{"formula": "Zr4C2AsSe", "sg": "P-6m2", "xc": "DFT (r2SCAN)", "volume [Å³/atom]": 16}
{"formula": "PdZn3", "sg": "Cmcm", "xc": "DFT (PBEsol)", "volume [Å³/atom]": 14}
{"formula": "Ba2ZrTiN4", "sg": "P4mm", "xc": "r2SCAN+SOC", "energy of formation [eV/atom]": -1.5}
{"formula": "In5NP2As2", "sg": "R3m", "case": "3 GPa", "xc": "GFN1-xTB (tight binding)", "volume [Å³/atom]": 24}
{"formula": "Cd2Pb2SSe2Te", "sg": "Amm2", "xc": "PET-OMat-S (machine-learned potential)", "lowest optical phonon at the zone centre (negative if imaginary) [cm⁻¹]": 15.02}
{"formula": "PdSe2F", "sg": "C2221", "case": "+1% uniaxial strain along [100]", "xc": "PBEsol+DMFT", "largest lasting moment of a d shell in the paramagnet [μB]": 0.146, "largest instantaneous moment of a d shell [μB]": 1.004, "mass enhancement of the quasiparticles": 1.180}
{"formula": "Gd3Ag2Al", "sg": "P4/mmm", "xc": "hybrid DFT (HSE06)", "theoretical band gap [eV]": 0.0}
{"formula": "BaHgGa2Al", "sg": "I-4m2", "case": "in the BaZnGa2Al lattice", "xc": "DFT (PBEsol)", "remark": "without LO-TO splitting", "top optical phonon [cm-1]": 246}
{"formula": "ZnIn2GeO6", "sg": "R3", "xc": "rMS-RPBEl", "energy of formation [eV/atom]": -1.4}
{"formula": "Ti3NbGa2N2", "sg": "P3m1", "xc": "MACE-MPA-0 (machine-learned potential)", "remark": "without LO-TO splitting", "top optical phonon [cm-1]": 501}
{"formula": "HfPd", "sg": "P4/nmm", "xc": "r2SCAN+rVV10", "theoretical band gap [eV]": 0.0}
{"formula": "Rb2KTeH", "sg": "P4/mmm", "case": "+3% uniaxial strain along [100], other dimensions held", "xc": "DFT (PBEsol)", "lowest optical phonon at the zone centre (negative if imaginary) [cm⁻¹]": 31.77, "mean electronic relative permittivity": 3.995, "long-wavelength refractive index (mean over directions)": 1.999}
{"formula": "B20 PtAl", "sg": "P213", "xc": "DFT-LDA", "density of states within about 0.2 eV of the Fermi level [states/eV per atom]": 0.221}
{"formula": "MgScCu4", "sg": "F-43m", "case": "uniaxial [111] strain of +1%", "xc": "SevenNet-l3i5 (machine-learned potential)", "volume [Å³/atom]": 15}
{"formula": "MgAgPdZn", "sg": "F-43m", "xc": "DFT (PBEsol)", "volume [Å³/atom]": 15}
{"formula": "Hf2Sn", "sg": "P63/mmc", "xc": "hybrid DFT (HSE06)", "theoretical band gap [eV]": 0.0}